Calculated properties

| crystal | symmetry | case | functional | remark | result |
|---|---|---|---|---|---|
| Mo11CrTa8C8N12 | P3m1 | - | MS2 | - | electronic density of states near the Fermi level (within about 0.4 eV) 0.245 states/eV per atom |
| Sc10Ge3As3 | P-62m | neutral Sc vacancy (next to 3 As, 2 Ge and 10 Sc), 32-atom cell | DFT (PBEsol) | - | electronic density of states near the Fermi level (within about 0.4 eV) 0.769 states/eV per atom |
| V3HfO8 | Pmmm | Bi_V defect (site 1 of 3), 1 in 9 | DFT (PBEsol) | - | electronic density of states near the Fermi level (within about 0.4 eV) 0.445 states/eV per atom; electron spin polarization in an energy window around E_F 91.43 %; net spin magnetic moment per cell 7 μB; maximum local spin moment 0.995 μB |
| MgTaRu2 | Fm-3m | neutral Mg-on-Ta antisite, 32-atom cell | DFT (r2SCAN) | - | electronic density of states near the Fermi level (within about 0.4 eV) 0.728 states/eV per atom |
| IrThSi3 | I4mm | neutral V_Th defect, 25-atom cell | hybrid DFT (HSE06) | - | electronic density of states near the Fermi level (within about 0.4 eV) 0.273 states/eV per atom |
| Cu3SbTe4 | I-42m | neutral V_Cu defect (site 1 of 2), 40-atom cell | r2SCAN+SOC | - | electronic density of states near the Fermi level (within about 0.4 eV) 0.343 states/eV per atom |
| AlGaIn4Sb6 | Pmm2 | Mg_In defect (site 2 of 4), 1 in 8 | DFT (LDA) | doubtful | electronic density of states near the Fermi level (within about 0.4 eV) 0.428 states/eV per atom |
| Sc4AsTe4 | I4/m | - | BEEF-vdW | - | electronic density of states near the Fermi level (within about 0.4 eV) 0.462 states/eV per atom |
| ZnNi4O8 | R-3m | Co_Ni defect (site 1 of 2), 1 in 8 | DFT (r2SCAN) | not the ground state | electronic density of states near the Fermi level (within about 0.4 eV) 0.391 states/eV per atom; electron spin polarization in an energy window around E_F 45.38 %; net spin magnetic moment per cell 2.932 μB; maximum local spin moment 1.660 μB |
| Si3C | P-3m1 | As_Si defect (next to 1 C), 4.17% As | DFT (r2SCAN) | - | electronic density of states near the Fermi level (within about 0.4 eV) 0.176 states/eV per atom |
| BiPtSb | P2_13 | - | GAM | - | electronic density of states near the Fermi level (within about 0.4 eV) 0.350 states/eV per atom |
| MnV15 | Cmmm | - | DFT (PBEsol) | - | electronic density of states near the Fermi level (within about 0.4 eV) 1.474 states/eV per atom |
| AgBa2 | P31m | - | r2SCAN+SOC | - | electronic density of states near the Fermi level (within about 0.4 eV) 1.150 states/eV per atom |
| AlNi3Ca2Si4 | P-4m2 | neutral V_Ni defect (5-fold site), 30-atom cell | OFR2 | - | electronic density of states near the Fermi level (within about 0.4 eV) 0.407 states/eV per atom |
| RhMnAs | P6_3mc | neutral Rh_Mn defect, 36-atom cell | DFT (r2SCAN) | - | electronic density of states near the Fermi level (within about 0.4 eV) 0.402 states/eV per atom; electron spin polarization in an energy window around E_F 10.62 %; net spin magnetic moment per cell 40.87 μB; maximum local spin moment 4.011 μB |
| Al3V2 | P4/m | - | HSEsol | - | electronic density of states near the Fermi level (within about 0.4 eV) 0.432 states/eV per atom |
| CuSr2Ba | R3m | Sc_Sr defect (site 1 of 2), 1 in 14 | hybrid DFT (HSE06) | - | electronic density of states near the Fermi level (within about 0.4 eV) 0.925 states/eV per atom |
| Mg3Au2Zn2 | Cmmm | neutral Au-on-Zn antisite, 28-atom cell | MS1 | doubtful | electronic density of states near the Fermi level (within about 0.4 eV) 0.260 states/eV per atom |
| YCaSe2 | P4/mmm | - | r2SCAN+SOC | - | electronic density of states near the Fermi level (within about 0.4 eV) 0.297 states/eV per atom |
| Ni3MnCa2As4 | C222 | - | DFT (r2SCAN) | - | electronic density of states near the Fermi level (within about 0.4 eV) 0.400 states/eV per atom; electron spin polarization in an energy window around E_F 13.45 %; maximum local spin moment 3.702 μB |
| beta-Ti3Au | Pm-3n | - | WC | - | electronic density of states near the Fermi level (within about 0.4 eV) 1.085 states/eV per atom |
| L21 AlCo2Ta | - | Pb_Al defect, 1 in 8 | DFT (r2SCAN) | - | electronic density of states near the Fermi level (within about 0.4 eV) 0.184 states/eV per atom; electron spin polarization in an energy window around E_F 97.35 %; net spin magnetic moment per cell 17 μB; maximum local spin moment 1.228 μB |
| MnFe4PdNi4 | P4mm | Co substituting for Ni (site 3 of 4), 25% Co | SCAN+rVV10 | - | electronic density of states near the Fermi level (within about 0.4 eV) 0.641 states/eV per atom; electron spin polarization in an energy window around E_F -54.12 %; net spin magnetic moment per cell 19.42 μB; maximum local spin moment 3.727 μB |
| AgY4SeS2 | P2/m | neutral Se_S defect (site 1 of 2), 32-atom cell | r2SCAN+SOC | - | electronic density of states near the Fermi level (within about 0.4 eV) 0.510 states/eV per atom |